First-principles data

| Compound | System | Theory | Remark | Result |
|---|---|---|---|---|
| amorphous SiO<sub>2</sub> with 4.1×10¹⁴ OH/cm² | reaction O-H* + Si(NCO)4 → O-Si(NCO)3* + HNCO, in-plane cell area 1.45 nm², pressure of the gas 10 Pa | transition-state theory on rev-vdW-DF2//r²SCAN+rVV10 | this method missed its lab check on sticking probabilities; one patch of a glass that a learned potential made; the adsorbed and transition states count from slightly different forms of the surface; the slab has a lower form | log10 of the net rate per site in s⁻¹, ignoring competing reactions (150 °C) -6.7; log10 of the net rate per site in s⁻¹, ignoring competing reactions (250 °C) -6.2; log10 of the net rate per site in s⁻¹, ignoring competing reactions (350 °C) -5.8; log10 of the net rate per site in s⁻¹, ignoring competing reactions (450 °C) -5.5 |
| 2×1-reconstructed Si(100) with both atoms of each dimer terminated by one H apiece | reaction [C4H10O3P]* + Ru(tmm)(CO)3 → [C4H10O3P]Ru(tmm)(CO)2* + CO (Ru(tmm)(CO)3 = tricarbonyl(trimethylenemethane)ruthenium) at a full inhibitor layer of butylphosphonic acid (bound by BuPO3H2 + H* → PC4H10O3* + H2; 5.1 per nm²), less one molecule per cell,, in-plane cell area 1.18 nm², pressure of the gas 10 Pa | transition-state theory on optB88-vdW//r²SCAN+rVV10 | not checked against measurements; from a constrained structure, not a true saddle; with estimated vibrations | log10 of the net rate per site in s⁻¹, ignoring competing reactions (150 °C) -17.0; log10 of the net rate per site in s⁻¹, ignoring competing reactions (250 °C) -13.6; log10 of the net rate per site in s⁻¹, ignoring competing reactions (350 °C) -11.3 |
| amorphous Al<sub>2</sub>O<sub>3</sub> with 7.2×10¹⁴ OH/cm² | reaction O-H* + MoO2Cl2 → O-MoO2Cl* + HCl at a full inhibitor layer of acetylacetone (enol) (bound by Hacac + OH* → C5H7O2* + H2O; 3.6 per nm²), in-plane cell area 1.11 nm², pressure of the gas 10 Pa | transition-state theory on optB88-vdW//r²SCAN+rVV10 | not checked against measurements; one patch of a glass that a learned potential made; the slab has a lower form; with estimated vibrations | log10 of the net rate per site in s⁻¹, ignoring competing reactions (250 °C) -6.7; log10 of the net rate per site in s⁻¹, ignoring competing reactions (400 °C) -5.3; log10 of the net rate per site in s⁻¹, ignoring competing reactions (550 °C) -4.4 |
| Cu<sub>2</sub>O(100) with 5.6 bridging OH/nm² (model of native copper oxide) | reaction [C4H9O3P]H* + MoCl5 → [C4H9O3P]MoCl4* + HCl at a full inhibitor layer of butylphosphonic acid (bound by BuPO3H2 + OH* → PC4H10O3* + H2O; 5.6 per nm²), less one molecule per cell,, in-plane cell area 1.43 nm², pressure of the gas 10 Pa | transition-state theory on r²SCAN+rVV10 | not checked against measurements; from a constrained structure, not a true saddle; its electronic state is in doubt; the adsorbed precursor is ionized, so this holds only at about one per cell; the reference layer relaxed to a lower form; the true top may be higher; with estimated vibrations | log10 of the net rate per site in s⁻¹, ignoring competing reactions (250 °C) -7.1; log10 of the net rate per site in s⁻¹, ignoring competing reactions (400 °C) -5.7; log10 of the net rate per site in s⁻¹, ignoring competing reactions (550 °C) -4.8 |
| amorphous Si<sub>3</sub>N<sub>4</sub> film surface with NH<sub>2</sub> and NH site densities of 4.3 and 4.3 nm⁻², respectively | reaction [C2F3O2]* + Ru(EtCp)2 → EtCp* + [C2F3O2]Ru(EtCp) (Ru(EtCp)2 = bis(ethylcyclopentadienyl)ruthenium) at a full inhibitor layer of CF3COOH (bound by CF3COOH + NH2* → C2O2F3* + NH3; 3.4 per nm²), less one molecule per cell,, in-plane cell area 1.16 nm², pressure of the gas 10 Pa | transition-state theory on rev-vdW-DF2//r²SCAN+rVV10 | not checked against measurements; from a constrained structure, not a true saddle; its edge-sharing tetrahedra may be unusually reactive; one patch of a glass that a learned potential made; the final products' energy is unknown; the slab has a lower form; with estimated vibrations | log10 of the net rate per site in s⁻¹, ignoring competing reactions (150 °C) -51.6; log10 of the net rate per site in s⁻¹, ignoring competing reactions (250 °C) -42.0; log10 of the net rate per site in s⁻¹, ignoring competing reactions (350 °C) -35.5 |
| amorphous HfO<sub>2</sub> with 6.7×10¹⁴ OH/cm² | reaction [C5H7O2]* + Hf(NEtMe)4 → NEtMe* + [C5H7O2]Hf(NEtMe)3* (Hf(NEtMe)4 = tetrakis(ethylmethylamido)hafnium) at a full inhibitor layer of acetylacetone (enol) (bound by Hacac + OH* → C5H7O2* + H2O; 3.3 per nm²), in-plane cell area 1.19 nm², pressure of the gas 10 Pa | transition-state theory on ωB97M-V//r²SCAN+rVV10 | not checked against measurements; a higher saddle may lie on the way; a product has no bond to the surface, and might desorb; an unconfirmed saddle; crowded by its periodic images; one patch of a glass that a learned potential made; with estimated vibrations | log10 of the net rate per site in s⁻¹, ignoring competing reactions (150 °C) -24.9; log10 of the net rate per site in s⁻¹, ignoring competing reactions (250 °C) -21.5; log10 of the net rate per site in s⁻¹, ignoring competing reactions (350 °C) -19.2 |
| bare W(110) | reaction [S]* + Si2Cl6 → Cl* + [S]Si(SiCl3)Cl2* at a full inhibitor layer of butanethiol (bound by BuSH → C4H9* + S* + ½ H2; 2.7 per nm²), 1.48 nm² cell, gas at 10 Pa | transition-state theory on r²SCAN+rVV10 | not checked against measurements; an unconfirmed saddle; the product can fall back, so it assumes a further step that takes 1 s; the separated products may be too high; with estimated vibrations | log10 of the net rate per site in s⁻¹, ignoring competing reactions (250 °C) -14.6; log10 of the net rate per site in s⁻¹, ignoring competing reactions (400 °C) -14.6; log10 of the net rate per site in s⁻¹, ignoring competing reactions (550 °C) -14.5 |
| clean (100) surface of TiN | reaction Ru(EtCp)(dmpd) → Ru(dmpd)* + EtCp* (Ru(EtCp)(dmpd) = (2,4-dimethylpentadienyl)(ethylcyclopentadienyl)ruthenium) at a full inhibitor layer of acetylacetone (enol) (bound by Hacac → C5H7O2* + ½ H2; 3.4 per nm²), in-plane cell area 1.78 nm², pressure of the gas 10 Pa | transition-state theory on optB88-vdW//r²SCAN+rVV10 | not checked against measurements; a surface atom is drawn up, over an unknown barrier; from a constrained structure, not a true saddle; its electronic state is in doubt; the final products' energy is unknown; with estimated vibrations | log10 of the net rate per site in s⁻¹, ignoring competing reactions (150 °C) -58.1; log10 of the net rate per site in s⁻¹, ignoring competing reactions (250 °C) -47.2; log10 of the net rate per site in s⁻¹, ignoring competing reactions (350 °C) -39.8 |
| clean (0001) facet of Ru | reaction Hf(NMe2)4 → C8H23HfN4* + H* (by C-H scission; Hf(NMe2)4 = tetrakis(dimethylamido)hafnium) at a full inhibitor layer of benzenethiol (bound by PhSH → C6H5* + S* + ½ H2; 1.9 per nm²), less one molecule per cell,, in-plane cell area 1.57 nm², pressure of the gas 10 Pa | transition-state theory on rev-vdW-DF2//r²SCAN+rVV10 | not checked against measurements; assumes that the H is carried off; with estimated vibrations | log10 of the net rate per site in s⁻¹, ignoring competing reactions (150 °C) 4.1; log10 of the net rate per site in s⁻¹, ignoring competing reactions (250 °C) 2.6; log10 of the net rate per site in s⁻¹, ignoring competing reactions (350 °C) 1.2 |
| clean (0001) facet of Co | reaction Ru(tmm)(CO)3 → Ru(tmm)(CO)2* + CO* (Ru(tmm)(CO)3 = tricarbonyl(trimethylenemethane)ruthenium) at a full inhibitor layer of aniline (bound by aniline → C6H6N* + ½ H2; 2.0 per nm²), less one molecule per cell,, in-plane cell area 1.47 nm², pressure of the gas 10 Pa | transition-state theory on optB88-vdW//r²SCAN+rVV10 | not checked against measurements; from a constrained structure, not a true saddle; with estimated vibrations | log10 of the net rate per site in s⁻¹, ignoring competing reactions (150 °C) 4.2; log10 of the net rate per site in s⁻¹, ignoring competing reactions (250 °C) 4.2; log10 of the net rate per site in s⁻¹, ignoring competing reactions (350 °C) 4.1 |
| clean (111) facet of Cu | reaction AlMe2(OiPr) → AlMe(OiPr)* + Me* (AlMe2(OiPr) = isopropoxodimethylaluminium) at a full inhibitor layer of butanethiol (bound by BuSH → C4H9S* + ½ H2; 6.1 per nm²), less one molecule per cell,, in-plane cell area 1.48 nm², pressure of the gas 10 Pa | transition-state theory on rev-vdW-DF2//r²SCAN+rVV10 | not checked against measurements; the product can fall back, so it assumes a further step that takes 1 s; with estimated vibrations | log10 of the net rate per site in s⁻¹, ignoring competing reactions (150 °C) -13.7; log10 of the net rate per site in s⁻¹, ignoring competing reactions (250 °C) -13.9; log10 of the net rate per site in s⁻¹, ignoring competing reactions (350 °C) -14.0 |
| clean (110) facet of Mo | reaction FC6H4NH2 → C6H5FN* + H* (by N-H scission), in-plane cell area 1.12 nm², pressure of the gas 10 Pa | transition-state theory on optB88-vdW//r²SCAN+rVV10 | r2SCAN+rVV10 missed its lab check on sticking probabilities | log10 of the net rate per site in s⁻¹, ignoring competing reactions (150 °C) 4.1; log10 of the net rate per site in s⁻¹, ignoring competing reactions (250 °C) 4.3; log10 of the net rate per site in s⁻¹, ignoring competing reactions (350 °C) 4.3; log10 of the net rate per site in s⁻¹, ignoring competing reactions (450 °C) 4.3 |